Computed values

With DFT (r2SCAN), we obtain for a Ge dangling bond (backed by three Ge) with added F near the interface of nitrided GeO2 on Ge(001) (z = 0.9 Å into Ge, with z = 0 at interface 1) (remark: one site in one model; the site was built around H, so may be tight; a lower structure may be missing; not checked against measurements) a fluorine binding energy at εF = ε_VBM(Ge), taking interstitial F at a depth of 7.0 Å in Ge as the reference (positive when binding is favourable) of 1.52 eV, an E_bind w.r.t. interstitial F lying 7.0 Å into the Ge (mid-gap Fermi energy in Ge, positive for exothermic binding) of 1.26 eV and an energy gained on trapping F from an interstitial site 7.0 Å deep in the Ge with EF at the bottom of the Ge conduction band of 1.00 eV.